Computed values

silicon diffusion via Si⁰-Si²⁺-O at the model A SiO2/Si(001) interface (entry 7, Si-Si bond length 2.40 Å, Si-O-Si bond angle 136°)
functional: PET-MAD (a learned potential)
formation energy relative to the atom in crystalline Si: 3.21 eV
migration barrier: 0.66 eV